First-principles data

| compound | symmetry | system | functional | incompressibility [GPa] | expt. |
|---|---|---|---|---|---|
| hexagonal C1 Re2 W1 | P$\bar{6}$m2, hexagonal | - | r2SCAN meta-GGA | 378 | - |
| monoclinic Be1 Co2 Re2 Si1 | C2/m, monoclinic | - | r2SCAN meta-GGA | 318 | - |
| cubic Bi1 Sb1 Ti6 | F4$_1$32, cubic | - | GGA-PBE | 108 | - |
| tetragonal Hf1 Mo1 N1 Ti1 | P4/nmm, tetragonal | - | r2SCAN meta-GGA | 220 | - |
| monoclinic F6 H2 Mn1 Ni1 | P2$_1$/c, monoclinic | - | r2SCAN+U | 23 | - |
| trigonal vanadium dioxyfluoride | P3$_1$, trigonal | - | r2SCAN+U | 35 | - |
| monoclinic Cs4 Fe3 I5 O24 | P2/m, monoclinic | - | r2SCAN+U | 96 | - |
| hexagonal Fe3 Mn1 | P6$_3$/mmc, hexagonal | - | GGA-PBE | 180 | - |
| CeOsIr | Imma | - | r2SCAN meta-GGA | 212 | - |
| cubic thallium hexachlorostannate | Fm$\bar{3}$m, cubic | - | r2SCAN+rVV10 | 23 | - |
| orthorhombic B2 Ti1 W1 | Pmc2$_1$, orthorhombic | - | r2SCAN meta-GGA | 294 | - |
| tetragonal B1 Gd2 Rh6 | P4/mmm, tetragonal | - | r2SCAN meta-GGA | 181 | - |
| tetragonal Cs2 Hg1 S4 Sn1 | I$\bar{4}$2m, tetragonal | - | r2SCAN+rVV10 | 26 | - |
| TbRhIn5 | P4/mmm | - | GGA-PBE | 70 | - |
| tetragonal Au1 Ga1 In1 | P4/nmm, tetragonal | - | r2SCAN meta-GGA | 77 | - |
| orthorhombic Cu3 Mg3 Pd4 Pt2 | Pmmm, orthorhombic | treated as non-magnetic | r2SCAN meta-GGA | 147 | - |
| tetragonal Au1 Hf2 | I4/mmm, tetragonal | - | r2SCAN meta-GGA | 144 | - |
| orthorhombic Ge1 Hf1 Ru1 | Pnma, orthorhombic | treated as non-magnetic | r2SCAN meta-GGA | 191 | - |
| orthorhombic Au1 Gd1 | Pmma, orthorhombic | - | r2SCAN meta-GGA | 86 | - |
| tetragonal Nd1 Ru2 Si2 | I4/mmm, tetragonal | - | GGA-PBE | 136 | - |
| tetragonal Cs2 O8 Ta2 V1 | P4bm, tetragonal | - | r2SCAN+U | 104 | - |
| Y3Hg2Ga4 | P-62m | - | r2SCAN meta-GGA | 77 | - |
| hexagonal Be3 Co2 Hf1 | P6/mmm, hexagonal | - | GGA-PBE | 163 | - |
| tetragonal scheelite bismuth vanadate | - | - | r2SCAN meta-GGA | 140 | BiVO4 (C2/c): bulk modulus 150 GPa |